Simulation summary

[r2SCAN on r2SCAN+rVV10 geometries] unsupported (101) nanosheet comprising 5 cationic layers of t-ZrO2 (P42/nmc), indexed on a 3.6 × 3.6 × 5.2 Å cell, with 4 × (O replaced by 2 F) on each face per 45 Å² cell (remark: not checked against measurements): ΔE_bulk of the parent phase relative to the m-phase (P21/c) = 79.8 meV per cation
[PBEsol on r2SCAN+rVV10 geometries] a free-standing (101) film of 10 cation layers cut from polar orthorhombic (Pca21) Hf0.5Zr0.5O2, polar axis c, Hf and Zr in alternate planes, bare (remark: not checked against measurements): ΔE_bulk of the parent phase relative to the m-phase (P21/c) = 55.2 meV per cation, vacuum level on the side the polarization points toward minus that on the opposite side = -2.54 eV
[r2SCAN+rVV10] freestanding (111)-oriented cubic Fm-3m HfO2 thin film with a thickness of 5 cation layers, with 2 H2O taken up on each face per 44 Å² cell (remark: not checked against measurements): ΔE_bulk of the parent phase relative to the m-phase (P21/c) = 203.1 meV per cation